First-principles data

When an Al atom (bonded to 5 O at 1.77 to 2.06 Å; 3.4 Å into the amorphous Al2O3 from the interface) in a stack of amorphous Al<sub>2</sub>O<sub>3</sub>/amorphous InGa<sub>3</sub>Zn<sub>2</sub>O<sub>8</sub> heterostructure is calculated with PBEsol ΔSCF on HSE06 geometries (remark: atoms' shifts narrowly missed their lab check; one small model of the interface; the frozen core made Al's shifts 12% off in test molecules), the Al 2p binding energy shift relative to the average inside the amorphous Al<sub>2</sub>O<sub>3</sub> is 0.26 eV, the initial-state shift ΔE<sub>B</sub> of the Al 2p level relative to its mean in the interior of the amorphous Al<sub>2</sub>O<sub>3</sub> is 0.28 eV and the screening contribution to the Al 2p binding energy shift relative to the average in the amorphous Al<sub>2</sub>O<sub>3</sub> interior is -0.02 eV.
When interstitial H near the interface of Al2O3 on GaN(0001) (0.8 Å into the GaN from interface 2, the N face, (000-1), of GaN against Al2O3, bonded to 1 N at charge +1, bonded to 3 Al at charge -1) is calculated with HSE06 hybrid DFT (remark: one site in one model), the net spin magnetic moment in charge state +1 is 0.00 Bohr magnetons, the distance from the H atom to its nearest bonded neighbor, N, in the +1 charge state is 1 Å and the IAO charge of the H atom, charge state +1 is 0.25 e.
We ran r²SCAN-D4//ωB97X-D3(BJ) on the gas-phase reaction Si(CH3)3(OCH3) + Si(CH3)(OSiH3)3 → Si(CH3)4 + Si(OCH3)(OSiH3)3 (second reactant: a molecular model of a methyl; surface modeled: a low-k organosilicate) (remark: not checked against measurements) and found that its molar reaction enthalpy Δ<sub>r</sub>H at T = 298 K is -3.1 kJ/mol.
We ran r²SCAN + Landauer transport on interstitial-site C at the 86° asymmetric boundary joining (8 -9 1 5) and (4 -3 -1 -15) grain surfaces in Ru (hcp) (site ranked 1 of 84 from the most stable by a learned potential, 0.97 solute atoms per nm²) (remark: this method missed its lab check on pure metals' clean boundaries) and found that its impurity-induced excess boundary resistance (resistance × area) is 0.010 fΩ m², its Sharvin-corrected specific resistance is 0.824 fΩ m², its average reflection probability R for electrons incident from the (8 -9 1 5) grain is 54.5 %, its average reflection probability R for electrons incident from the (4 -3 -1 -15) grain is 60.4 % and its G/A (Landauer) is 0.6976 ×10¹⁵ S/m².
We ran ωB97M-V/SMD//B3LYP-D4 with no outer waters on the aqueous conversion of [Cu(NH2OH)2(H2O)4]²⁺ (octahedral, doublet, ligand bound by 1 O on N and 1 amine N, protonated at O on N and amine N) to [Cu(NH2OH)2(H2O)3]²⁺ (square pyramidal, doublet, ligand bound by 2 amine N, protonated at O on N ×2) (balanced by liquid water; ligand, in any protonation state: hydroxylamine) (remark: not checked against measurements) and found that its change in standard Gibbs free energy at 25 °C is 4.8 kJ/mol.
When a substitutional Ti atom in the top layer of Mo(110) is calculated with BEEF-vdW on rescaled rev-vdW-DF2 geometries (remark: the same calculation in rev-vdW-DF2 missed its lab check on pure metals), the ΔE<sub>sub</sub> (Ti from Ti(s), Mo to Mo(s)) is -0.95 eV and the impurity segregation energy, E(this site) − E(same site type 4.4 Å deep) is -0.08 eV.
When the S<sub>C</sub>–Ti<sub>Si</sub> center in 4H-SiC (4H polytype, charge 0, C3v symmetry) is calculated with r2SCAN meta-GGA, the interatomic distance d_S–Si from the defect S, averaged over 3 adjacent Si atoms is 2.163 Å and the net integrated spin magnetization is 2 Bohr magnetons.
We ran B2GP-PLYP-D3(BJ)//ωB97X-D3(BJ) on the gas-phase dissociative ionization e⁻ + Ru(EtCp)Et → RuEt⁺ (rearranged) + EtCp + 2 e⁻ (remark: not checked against measurements) and found that its E<sub>th</sub> (thermochemical, 0 K) is 11.32 eV.
When the gas-phase dissociation NF2Br⁻ (in loosely held pieces) → NF2 + Br⁻ is calculated with ωB97M-V//ωB97X-D3(BJ) (remark: not checked against measurements), the 0 K dissociation energy is 0.16 eV.
We ran HSE06 hybrid DFT on Co<sub>Si</sub> in diamond cubic Si (Fd-3m, #227) (net spin 1 μB at charge 0 and 2 μB at charge -1) (remark: may be a broken-symmetry spin state; such values missed their lab check) and found that its luminescence band width at 0 K for capture of an electron by the defect with charge 0 is 0.11 eV and its emission bandwidth at 0 K for hole capture by a center of charge -1 is 0.10 eV.
We ran r²SCAN+rVV10 on the reaction Si-C + H2O → Si-OH + H-C of one molecule with one Si-C bond in amorphous SiOC (9 at.% C, no H, modeled as Si<sub>42</sub>C<sub>10</sub>O<sub>64</sub>) (at one 1.98 Å bond picked for a low product, with the attacked Si bonded to 3 O and 1 C, and the leaving C to 4 Si at angles of 108°, 108° and 120° to the bond) (remark: the glass is a bond-switching model) and found that its ΔE<sub>ZPE</sub> for the reaction (starting from the free gas and the empty glass) is 0.14 eV.
We ran DD-RSH-CAM on Cl<sub>Te</sub> in hexagonal MoTe<sub>2</sub> (remark: a further charge may be stable; this method missed its lab check) and found that its highest stable charge state is 1 e and its lowest stable defect charge state is 0.00 e.
When the aqueous SiCl(OH)<sub>2</sub>-Cl + H2O reaction (Si-Cl cleavage) (3 further explicit waters, in pure water, associative path) is calculated with ωB97M-V/SMD//B3LYP-D4 (remark: this method missed its lab check), the Gibbs free energy barrier at 25 °C (largest rise from the reactants or any preceding minimum) is 33.8 kJ/mol and the log10 of the pseudo-first-order Eyring rate constant per bond in s⁻¹ at 25 °C in pure water is 6.9.
When polar orthorhombic (Pca21) Hf0.5Zr0.5O2 with Y on 6.25% of the cation sites, Sc on 6.25% of the cation sites and compensating vacancies on 3.12% of the O sites (stress-free, one quasi-random Hf14Zr14Y2Sc2O62 cell) is calculated with r²SCAN+rVV10 (remark: the polar phase is strongly distorted), the effective coordination number of Y is 7.1, the average bond length l<sub>av</sub> of Y is 2.294 Å, the effective coordination number of Hf is 6.6, the average bond length l<sub>av</sub> of Hf is 2.127 Å, the effective coordination number of Zr is 6.5 and the average bond length l<sub>av</sub> of Zr is 2.146 Å.
When gaseous In(OiPr)⁻ (doublet, anion of: isopropoxoindium) is calculated with ωB97X-D3(BJ), the Hirshfeld charge on In is -0.42 e, the net charge on the O-i-Pr group from Hirshfeld population analysis is -0.58 e, the integrated spin density on the In atom (Hirshfeld partitioning) is 0.91 and the Hirshfeld spin population (N<sub>α</sub> − N<sub>β</sub>) of the iPrO moiety is 0.09.
We ran optB88-vdW//rev-vdW-DF2 on AlH(CH<sub>3</sub>)<sub>2</sub>* → AlH(CH<sub>3</sub>)* + CH<sub>3</sub>* on acac-precovered, Al-terminated θ-CuAl<sub>2</sub>(001) (2.2 acac/nm²) (1.83 nm² cell, acac: acetylacetonate) (remark: the same calculation in rev-vdW-DF2 missed its lab check on clean surfaces' barriers; the surface itself rearranges; the layer rearranges into a lower form than its reference; the layer has a lower arrangement that the search missed; counts from the reactant's rearranged layer) and found that its energy barrier for the surface reaction from the adsorbed initial state is 0.02 eV.
When the recoil ejection of SiF3 from the surface of (100)-oriented Si<sub>0.5</sub>Ge<sub>0.5</sub> (2×1 reconstruction, starting termination of one H per dimer atom, subsequent HF uptake of 2.4 nm⁻²) (kick along the outward normal to the group SiF3 as a whole, which has 1 Si-Ge bond to the surface and whose Si lies 1.01 Å below the highest atom, 1.22 nm² cell at 0 K, one trajectory after a recoil of 4.088 eV) is calculated with r²SCAN molecular dynamics, the maximum magnitude of the restoring force acting on the outgoing SiF<sub>3</sub> is 2.00 eV/Å, the SiF<sub>3</sub> height relative to its initial position at maximum force is 0.77 Å, the polar angle of the SiF<sub>3</sub> flight direction upon escape from the surface is 29 degrees, the lateral KE of the ejected SiF<sub>3</sub> as it comes clear is 0.08 eV, the internal kinetic energy E<sub>kin</sub>,int of SiF<sub>3</sub> on clearing the surface is 0.06 eV and the slab KE as the SiF<sub>3</sub> fragment clears the surface is 0.20 eV.
When the gas-phase dissociation YMe2(OH) → YMe2 + OH is calculated with r²SCAN-D4//ωB97X-D3(BJ) (remark: not checked against measurements), the bond dissociation energy at 0 K is 5.23 eV.
We ran CCSD(T)//ωB97X-D3(BJ) on the gas-phase dissociative ionization e⁻ + LaF → La + F⁺ + 2 e⁻ (remark: not checked against measurements; includes a large, rough spin-orbit shift; spin-contaminated; an atom's spin-orbit lowering may be too small) and found that its E<sub>th</sub> (thermochemical, 0 K) is 23.94 eV.
We ran DFT-LDA on a rutile cell of 16 TiO<sub>2</sub> formula units with 2 Ti replaced with Al and 1 O atom removed (one quasi-random cell, stress-free, space group Cm, the ideal rutile cell's axes a ≤ b) (remark: not checked against measurements; undoped rutile TiO2 comes out much too soft; includes local shifts around the defects) and found that its mean Ti polar displacement ⟨u<sub>a</sub>⟩ is 0.003 Å, its average polar displacement of Ti along b is 0.003 Å and its avg. Ti polar shift ∥ c is 0.013 Å.
When gaseous CH3Cl (name: chloromethane) is calculated with B2GP-PLYP-D3(BJ)//ωB97X-D3(BJ), the ionisation energy (vertical) is 11.27 eV and the adiabatic ionization energy (AIE) is 11.12 eV.
When Mg<sub>Sn</sub> in rutile SnO<sub>2</sub> (charge -1, spin 1/2, about Cs symmetry, nucleus: Sn with 6 O at 1.99 to 2.17 Å, 2.17 Å from the atom with the most spin) is calculated with HSE06 hybrid DFT (remark: the isotropic part lacks core polarization), the smallest-magnitude principal value of the ¹¹⁹Sn hyperfine tensor is 96.5 MHz, the A(¹¹⁹Sn) principal value (middle in magnitude) is 102 MHz and the principal ¹¹⁹Sn hyperfine coupling constant of largest magnitude is 117 MHz.
We ran ωB97M-V//ωB97X-D3(BJ) on the gas-phase formation of CrO<sub>2</sub>(HCOO)Cl and HCl from CrO<sub>2</sub>Cl<sub>2</sub> and HCOOH by protonolysis (remark: this method missed its lab check on transition metals' reaction enthalpies) and found that its molar reaction enthalpy Δ<sub>r</sub>H at T = 298 K is 34.3 kJ/mol, its reaction Gibbs energy Δ<sub>r</sub>G at 100 °C and 1 bar is 38.7 kJ/mol, its reaction Gibbs energy Δ<sub>r</sub>G at 200 °C and 1 bar is 40.1 kJ/mol, its reaction Gibbs energy Δ<sub>r</sub>G at 300 °C and 1 bar is 41.3 kJ/mol and its reaction Gibbs energy Δ<sub>r</sub>G at 400 °C and 1 bar is 42.5 kJ/mol.
We ran RPBE//rev-vdW-DF2 on EtCpH adsorbed on Al-terminated RuAl(100) (EtCpH: 1-ethylcyclopentadiene) (remark: the same calculation in rev-vdW-DF2 missed its lab check) and found that its adsorption energy, with more negative values meaning stronger binding is -0.30 eV and its E<sub>f</sub> (vs. CH<sub>4</sub>(g), H<sub>2</sub>(g)) is 7.64 eV.